DFT results

| Formula | Case | Theory | Remark | Outward kinetic energy left to the fragment of 1 Al and 1 Cl once it has escaped (estimated after a recoil of 4.351 eV) [eV] | Outward kinetic energy left to the fragment of 1 Al and 1 Cl once it has escaped (estimated after a recoil of 4.931 eV) [eV] |
|---|---|---|---|---|---|
| initially bare Al(100), then modified (added Cl: 3.1 per nm²) | recoil ejection of AlCl from the surface, kick along the outward normal to the group fragment of 1 Al and 1 Cl as a whole with ligands that it shared with its neighbours, which has 6 Al-Al and 1 Cl-Al bonds to the surface and whose Al lies 3.98 Å below the highest atom, 1.27 nm² cell at 0 K | r2SCAN molecular dynamics | not checked against measurements | 0.28 | 0.90 |